Simulation summary

compound	symmetry	case	functional	ionization energy [eV]
CuSnIrS4	Imma	(103) surface, ending in 2 S over Cu, SnIr2 and 2 S, from the bulk band edges	r2SCAN meta-GGA	5.19